Simulation summary

According to HSE06, Rb2UO4 (rubidium monouranate) (space group I4/mmm, no. 139) has a computed smallest direct band-gap energy Eg,dir of 3.96 eV and a bandgap calculated with spin–orbit coupling (SOC) of 3.11 eV. At the r2SCAN+rVV10 level, AcCdSnH (space group P3m1) shows a net magnetization of 0.00 μ_B/atom. According to HSE06, TiSnO4 (space group I-4m2, no. 119) has a computed smallest direct band-gap energy Eg,dir of 4.34 eV. According to r²SCAN, GeSi (space group Pmma) has a ρ of 3.91 g/cm3, an E_compound − E_competing phases of 10 meV/atom and a cohesive energy of the solid of 4.26 eV per atom.